Calculated properties

| formula | space group | case | theory | remark | result |
|---|---|---|---|---|---|
| wurtzite ZnO | P6$_3$mc | (Al$_{\mathrm{Zn}}$–Ag$_{\mathrm{Zn}}$) defect complex, charge +1, spin 1/2, about C1 symmetry, nucleus: Zn with 4 O at 1.96 to 1.98 Å, 3.15 Å from the atom with the most spin | DD-PBE0 on HSE06 geometries | the sign means little, as η is near 1 | ⁶⁷Zn quadrupolar coupling constant C$_Q$ -4.46 MHz |
| hydroxyl-covered hexagonal La$_2$O$_3$(0001) bearing 10.0 OH groups per square nanometer | - | O atom (bonded to C, and to La of the surface; accepting an H bond from O) of intact adsorbed acetylacetone (enol), at a coverage of 0.83/nm² | r2SCAN+rVV10 | one of several forms of this termination; the surface is metastable, as it has a lower form; at best metastable, as a reacted form is lower; a bond of the surface opens | bond length d(O-C) 1.31 Å; bond length between adsorbate O and surface La 2.70 Å; H···A distance as acceptor A in O–H···A 1.65 Å; height above the topmost non-hydrogen atom of the adsorbate-free surface 0.9 Å |
| AlP (F-43m) with 6.25% of the Al atoms replaced by Mg (1.5×10²¹ cm⁻³) | - | periodic charge-neutral doping, pristine r2SCAN lattice constants, SOC not included | HSE06 on r2SCAN geometries | this method missed its lab check | rigid-band m*$_{opt}$ of the dopant-free host at matched hole concentration 0.638 m_e; unscreened plasma frequency ħω_p (rigid-band model of the undoped host, same hole density) 1.81 eV |
| initially bare Au(100), after adsorbing 11.9 Cl per nm² | - | removal of one surface atom as AuCl2(g), 1.34 nm² cell | rev-vdW-DF2//r2SCAN+rVV10 | not checked against measurements; a rebuilt layer, which a real surface needn't reach; an upper bound | energy of removal at the most favourable site found, using surface ligands where any are needed 1.97 eV |